[HSE06 at r²SCAN's lattice] monoclinic hafnia, (N_i + Nb_Hf) complex, charge state 0, 3-fold coordinated O site, C1 symmetry (remark: the structure may be metastable in r2SCAN): length of the defect's N-O bond = 1.442 angstrom